crystal	symmetry	case	functional	result
(1 0 0) PdTl2In surface	Cmce, #64	-	learned potential, on a structure that it relaxed and DFT didn't	ΔE_H* (MLFF energy and relaxation, not DFT-relaxed) 0.57 eV; MLIP adsorption energy of CO at the MLIP-relaxed geometry, without DFT relaxation -0.09 eV; MLIP adsorption energy of H relative to that of CO (MLIP-relaxed structure, no DFT relaxation) 0.67 eV
NbSn2	I4/mcm	(110) surface, slab: large	learned potential, on a structure that it relaxed and DFT didn't	ΔE_H* (MLFF energy and relaxation, not DFT-relaxed) -0.75 eV
(0 0 1) Hf7Pd35Te12 surface	I4/mmm, #139	-	learned potential, on a structure that it relaxed and DFT didn't	ΔE_H* (MLFF energy and relaxation, not DFT-relaxed) 0.65 eV
SrLaGa3O7	Cmm2	(221) surface	learned potential, on a structure that it relaxed and DFT didn't	ΔE_H* (MLFF energy and relaxation, not DFT-relaxed) -0.69 eV
(3 1 0) NiPt6Zn2 surface	C2/m, #12	slab: large	learned potential, on a structure that it relaxed and DFT didn't	ΔE_H* (MLFF energy and relaxation, not DFT-relaxed) -0.54 eV; ΔE_O* (MLFF energy and relaxation, not DFT-relaxed) 0.95 eV; E_ads(H) − E_ads(O) from an MLIP (MLIP-relaxed structure, no DFT relaxation) -1.49 eV
(1 1 0) cubic Cu3As surface	-	-	learned potential, on a structure that it relaxed and DFT didn't	ΔE_H* (MLFF energy and relaxation, not DFT-relaxed) -0.30 eV; MLIP adsorption energy of CH3 at the MLIP-relaxed geometry, without DFT relaxation 0.51 eV; MLIP adsorption energy of H relative to that of CH3 (MLIP-relaxed structure, no DFT relaxation) -0.82 eV
(0 0 1) ZrCuGe2 surface	P4/nmm, #129	slab: large	learned potential, on a structure that it relaxed and DFT didn't	ΔE_H* (MLFF energy and relaxation, not DFT-relaxed) -0.43 eV; MLIP adsorption energy of OH at the MLIP-relaxed geometry, without DFT relaxation -1.72 eV; MLIP adsorption energy of H relative to that of OH (MLIP-relaxed structure, no DFT relaxation) 1.29 eV
(0 0 1) Pr2CuGe6 surface	C2/m, #12	-	learned potential, on a structure that it relaxed and DFT didn't	ΔE_H* (MLFF energy and relaxation, not DFT-relaxed) -0.40 eV; ΔE_S* (MLFF energy and relaxation, not DFT-relaxed) -0.74 eV; E_ads(H) − E_ads(S) from an MLIP (MLIP-relaxed structure, no DFT relaxation) 0.34 eV
(1 1 1) Ta4FeCo3Ge4 surface	P-43m, #215	slab: large	learned potential, on a structure that it relaxed and DFT didn't	ΔE_H* (MLFF energy and relaxation, not DFT-relaxed) -1.08 eV; ΔE_N* (MLFF energy and relaxation, not DFT-relaxed) -1.83 eV; E_ads(H) − E_ads(N) from an MLIP (MLIP-relaxed structure, no DFT relaxation) 0.75 eV
(0 0 1) Ti16N15 surface	P4/mmm, #123	-	learned potential, on a structure that it relaxed and DFT didn't	ΔE_H* (MLFF energy and relaxation, not DFT-relaxed) 0.24 eV; ΔE_N* (MLFF energy and relaxation, not DFT-relaxed) 1.49 eV; E_ads(H) − E_ads(N) from an MLIP (MLIP-relaxed structure, no DFT relaxation) -1.25 eV
(0 0 1) Hf2NiGe2PS surface	P4/nmm, #129	-	learned potential, on a structure that it relaxed and DFT didn't	ΔE_H* (MLFF energy and relaxation, not DFT-relaxed) 1.01 eV; MLIP adsorption energy of CO at the MLIP-relaxed geometry, without DFT relaxation -0.52 eV; MLIP adsorption energy of H relative to that of CO (MLIP-relaxed structure, no DFT relaxation) 1.53 eV
(11-20) hexagonal NiTe surface	-	slab: large	learned potential, on a structure that it relaxed and DFT didn't	ΔE_H* (MLFF energy and relaxation, not DFT-relaxed) 0.01 eV; ΔE_O* (MLFF energy and relaxation, not DFT-relaxed) 1.83 eV; E_ads(H) − E_ads(O) from an MLIP (MLIP-relaxed structure, no DFT relaxation) -1.82 eV
Mn2FeAl	Imm2	(001) surface, slab: large	learned potential, on a structure that it relaxed and DFT didn't	ΔE_H* (MLFF energy and relaxation, not DFT-relaxed) -0.55 eV; ΔE_N* (MLFF energy and relaxation, not DFT-relaxed) -1.61 eV; E_ads(H) − E_ads(N) from an MLIP (MLIP-relaxed structure, no DFT relaxation) 1.05 eV
(0 1 0) Nb6Si5 surface	Ccce, #68	slab: large	learned potential, on a structure that it relaxed and DFT didn't	ΔE_H* (MLFF energy and relaxation, not DFT-relaxed) -0.32 eV
TiTa3C4	Pm-3m	(100) surface, slab: large	learned potential, on a structure that it relaxed and DFT didn't	ΔE_H* (MLFF energy and relaxation, not DFT-relaxed) 0.30 eV
(11-20) ZrAgZn surface	P6_3/mmc, #194	slab: large	learned potential, on a structure that it relaxed and DFT didn't	ΔE_H* (MLFF energy and relaxation, not DFT-relaxed) -0.84 eV; MLIP adsorption energy of CO at the MLIP-relaxed geometry, without DFT relaxation -1.54 eV; MLIP adsorption energy of H relative to that of CO (MLIP-relaxed structure, no DFT relaxation) 0.70 eV